{"compound": "intermetallic LaRh2Al3", "space_group": "Cmcm", "method": "r²SCAN", "V/N [A^3/atom]": 18.4}
{"compound": "GeAs4Te7", "space_group": "C2/m", "method": "optB86b-vdW", "V/N [A^3/atom]": 29.2}
{"compound": "TiCo4P", "space_group": "R3m", "method": "PBE", "V/N [A^3/atom]": 11.5}
{"compound": "magnesium cadmium sulfide MgCdS2", "space_group": "I-42d", "method": "r2SCAN+rVV10", "V/N [A^3/atom]": 23.7}